CuGaMoO₅ (copper gallium molybdenum oxide) [P1̄]
functional: r²SCAN
calculated band gap: 1.06 eV

Fe₆Ni₃TeO₁₅ [R3c]
functional: r2SCAN+U
bulk modulus: 200 GPa

Ni₂Cr₂Se₅ (nickel chromium selenide) [C2/m]
functional: r2SCAN+rVV10
volume: 18.0 Å³ per atom

Sr₇LaGe₂V₆O₂₄ [R3̄m]
functional: r²SCAN
density: 5.81 g/cm³
cohesive energy: 5.94 eV/atom
states at Fermi level: 0.319 per eV per atom

SrMnGa₂O₆ (strontium manganese gallium oxide) [P4₂/mmc]
functional: r2SCAN+U
volume: 12.3 Å³ per atom

Al3BC3 [P63/mmc]
functional: diffusion Monte Carlo on cohesion (with LDA's fixed nodes)
cohesive energy by diffusion Monte Carlo: 5.88 eV per atom

LaPd2VO6 [P42/nbc]
functional: r²SCAN
volume: 12.8 Å³ per atom

NaNbO₃ (sodium niobium oxide) [I4₁]
functional: r²SCAN
formation energy: -2.53 eV per atom
observed: NaNbO3 (Pbcm): formation enthalpy = -1315.9 kJ/mol (298 K)

Co₃NiIn₆ intermetallic [Cm]
functional: r²SCAN
net magnetic moment: 0.00 μB per atom

K2Ni2(PO4)3 [P212121]
functional: r²SCAN
volume: 11.6 Å³ per atom

WRu intermetallic [Pmma], no spin
functional: r²SCAN
volume: 14.7 Å³ per atom

MgZr3O4N2 [P1]
functional: r²SCAN
volume: 12.4 Å³ per atom